Formula & Space group & Case & Method & Remark & Result \\
\hline
MoNbPt$_2$Si$_6$W & No. 1 & P1 order with 100% unlike pairs & GGA-PBEsol & doubtful: the average over energy may be far from the value at the Fermi level itself, and can even change the other way & electronic density of states near the Fermi level (within about 0.4 eV) 0.473 states/eV per atom \\
Ta3NbRu2 & P1 & - & HSE & doubtful: the cells may differ in a second way, such as a distortion that only some of them made, so their differences needn't come from the stated change & electronic density of states near the Fermi level (within about 0.4 eV) 0.545 states/eV per atom \\
tetragonal O$_7$Ru$_2$Sr$_3$ & - & +5.4% shear strain between [110] and [001] & r²SCAN & - & electronic density of states near the Fermi level (within about 0.4 eV) 0.257 states/eV per atom; spin polarization near the Fermi level -82.43 %; largest local magnetic moment (spin contribution) 1.250 μ_B; strain energy 8.024 meV/atom; shear stress σ$_s$ 3.626 GPa \\
Pt-Al compound Pt$_2$Al & No. 62 & +1% biaxial strain in the (100) plane & r²SCAN & - & electronic density of states near the Fermi level (within about 0.4 eV) 0.352 states/eV per atom; strain energy 3.016 meV/atom; mean in-plane stress (negative in compression) 3.337 GPa \\
GeSiSn$_2$V$_{12}$ & No. 202 & on the lattice of V12Mo2SiGe & vdW-DF2 & - & electronic density of states near the Fermi level (within about 0.4 eV) 1.286 states/eV per atom \\
Hf3ZrSb2As2 & P-3m1 & +1.5% biaxial strain in the (10-10) plane & GGA-PBEsol & doubtful: the average over energy may be far from the value at the Fermi level itself, and can even change the other way & electronic density of states near the Fermi level (within about 0.4 eV) 0.273 states/eV per atom \\
Mg-Sc-Pd compound Mg$_2$ScPd$_9$ & No. 166 & at 16 GPa & SOGGA11 & - & electronic density of states near the Fermi level (within about 0.4 eV) 0.591 states/eV per atom \\
BaSrCuO2F2 & Cmcm & - & r²SCAN & - & electronic density of states near the Fermi level (within about 0.4 eV) 0.115 states/eV per atom; modulus of rigidity (Hill average) 42.87 GPa; E$_{Hill}$ 111.6 GPa; Poisson's ratio from the Hill-averaged bulk and shear moduli 0.301; longitudinal acoustic velocity (polycrystalline average) 5.256 km s⁻¹; polycrystalline shear wave velocity 2.803 km s⁻¹ \\
Mg-Cd-Y-Sn compound MgCdY$_6$Sn$_4$ & No. 123 & - & r²SCAN & - & electronic density of states near the Fermi level (within about 0.4 eV) 0.736 states/eV per atom \\
Sc$_3$SnO$_2$ (scandium tin oxide) & No. 194 & - & HSE & - & electronic density of states near the Fermi level (within about 0.4 eV) 0.362 states/eV per atom; modulus of rigidity (Hill average) 83.36 GPa; E$_{Hill}$ 205.5 GPa; elastic stiffness constant C$_{11}$ 241.4 GPa; elastic stiffness constant C$_{12}$ 64.84 GPa; elastic stiffness constant C$_{13}$ 79.86 GPa \\
V-Au compound VAu$_4$ & No. 12 & +1.2% shear strain between [010] and [100] & r²SCAN & - & electronic density of states near the Fermi level (within about 0.4 eV) 0.450 states/eV per atom; strain energy 0.485 meV/atom; shear stress σ$_s$ 0.760 GPa \\
antiperovskite Cr$_3$NSn & - & - & GGA-PBEsol & - & electronic density of states near the Fermi level (within about 0.4 eV) 1.172 states/eV per atom; largest local magnetic moment (spin contribution) 0.801 μ_B \\
Pb$_3$Nb$_2$ZrO$_9$ (lead niobium zirconium oxide) & No. 164 & - & GGA-PBEsol & - & electronic density of states near the Fermi level (within about 0.4 eV) 0.341 states/eV per atom \\
NbTaC2 & P3m1 & - & TPSS & - & electronic density of states near the Fermi level (within about 0.4 eV) 0.422 states/eV per atom \\
Cd$_2$In$_3$MnS$_8$ (cadmium indium manganese sulfide) & No. 166 & on the lattice of Mg2In3MnS8 & r²SCAN & - & electronic density of states near the Fermi level (within about 0.4 eV) 0.142 states/eV per atom; spin polarization near the Fermi level 99.80 %; largest local magnetic moment (spin contribution) 3.918 μ_B \\
CTe$_2$ & No. 72 & at 6 GPa & LDA & - & electronic density of states near the Fermi level (within about 0.4 eV) 0.405 states/eV per atom \\
MnO$_4$ (manganese oxide) & No. 10 & spins alternating (100) planes & rev-vdW-DF2+SOC & - & electronic density of states near the Fermi level (within about 0.4 eV) 0.689 states/eV per atom; largest local magnetic moment (spin contribution) 1.088 μ_B; largest orbital moment magnitude on any atom 0.019 μ_B; E − E$_{FM}$ (FM-initialized reference) 36.25 meV per Mn atom \\
PuSi$_3$ (plutonium silicide) & No. 123 & - & GGA-PBEsol & - & electronic density of states near the Fermi level (within about 0.4 eV) 0.925 states/eV per atom; largest local magnetic moment (spin contribution) 4.116 μ_B \\
PdNi5Te6Se2 & R3m & +2% biaxial strain in the (0001) plane & r²SCAN & - & electronic density of states near the Fermi level (within about 0.4 eV) 0.606 states/eV per atom; strain energy 5.855 meV/atom; mean in-plane stress (negative in compression) 2.287 GPa \\
tetragonal rutile O$_2$V & - & - & BLYP & - & electronic density of states near the Fermi level (within about 0.4 eV) 0.534 states/eV per atom; spin polarization near the Fermi level 86.36 %; largest local magnetic moment (spin contribution) 1.025 μ_B \\
BaFeHO$_2$ & No. 123 & spins 120° spiral & LDA & - & electronic density of states near the Fermi level (within about 0.4 eV) 0.366 states/eV per atom; largest local magnetic moment (spin contribution) 2.393 μ_B \\
Cu$_5$MgS$_5$Se & No. 156 & - & GGA-PBEsol & - & electronic density of states near the Fermi level (within about 0.4 eV) 0.655 states/eV per atom \\
UWB4 & Cmmm & +3% biaxial strain in the (001) plane & r²SCAN & - & electronic density of states near the Fermi level (within about 0.4 eV) 0.489 states/eV per atom; spin polarization near the Fermi level 29.98 % \\
AsMnORh & No. 59 & spins parallel & GGA-PBEsol & - & electronic density of states near the Fermi level (within about 0.4 eV) 0.484 states/eV per atom; largest local magnetic moment (spin contribution) 3.875 μ_B \\